DFT results

Within HSE06@PBE, tetragonal Hf2O9Pb3Zr [P4/mmm] is found to have a calculated smallest direct gap of 3.501 eV. tetragonal AlO6ScY2 [I4/m] (at 4 GPa) was studied in PBEsol, where its calculated smallest direct gap equals 3.339 eV.